With DFT (r2SCAN), we obtain for TaV₃Pt₄ (Fmm2) a mean separation ⟨d⟩ between tantalum and its 12 closest neighbors of 2.759 angstrom.
Calculations on TaMo3Ir8Co4 (Cm) with DFT (r2SCAN) yield a mean separation ⟨d⟩ between tantalum and its 12 closest neighbors of 2.701 angstrom and a mean separation ⟨d⟩ between molybdenum and its 12 closest neighbors of 2.681 angstrom.
Calculations on Ta₅VCo₁₀ (Immm) with DFT-PBEsol yield a mean separation ⟨d⟩ between tantalum and its 12 closest neighbors of 2.635 angstrom.
With DFT (r2SCAN), we obtain for TaV₃Pt₁₂ (Fmm2) a mean separation ⟨d⟩ between tantalum and its 12 closest neighbors of 2.773 angstrom.